{"compound": "SbAl3As4", "space_group": "P3m1", "method": "SCAN", "electronic density of states near the Fermi level (within about 0.2 eV) [states/eV per atom]": 0.184}
{"compound": "orthorhombic Ba₂HfOS₃", "space_group": "Immm", "method": "MS1", "calculated bandgap [eV]": 2.1}
{"compound": "monoclinic Cr₂GaC", "space_group": "C2/m", "method": "DFT-PBEsol", "volume per atom [Å^3/atom]": 11}
{"compound": "Sn2CdS2Se", "space_group": "P3m1", "method": "PET-MAD-S 1.6 (machine-learned potential)", "remark": "without LO-TO splitting", "top zone-centre optical mode [cm-1]": 226}
{"compound": "rhombohedral BaSrPtSi", "space_group": "R3m", "method": "DFT-HSE06", "lowest Γ-point phonon frequency excluding acoustic modes (imaginary reported as negative) [cm-1]": 64.40}
{"compound": "rhombohedral GaAl₄P₃As₂", "space_group": "R3m", "method": "DFT-r2SCAN", "enthalpy of formation [eV atom⁻¹]": -0.7}
{"compound": "tetragonal Ir₅LiAl₄", "space_group": "P4/mmm", "method": "DFT-PBEsol", "elastic modulus C33 [GPa]": 393.5, "elastic modulus C44 [GPa]": 124.1, "Poisson's ratio ν_H in the Hill approximation": 0.263, "longitudinal wave velocity of the polycrystalline aggregate [km/s]": 5.369, "transverse acoustic velocity v_T in polycrystalline form [km/s]": 3.046, "elastic-constant Debye temperature T_D [K]": 428.5}
{"compound": "GaBr2I", "space_group": "P-1", "system": "at 2 GPa", "method": "BEEF-vdW", "volume per atom [Å^3/atom]": 34}